First-principles data

When a neutral Hf vacancy defect (Vac_Hf) in Hf4N5 in I4/m, tetragonal (periodic cell with 36 atoms) is calculated with r2SCAN, the density of states within about 0.4 eV of the Fermi energy is 0.001 states/eV per atom.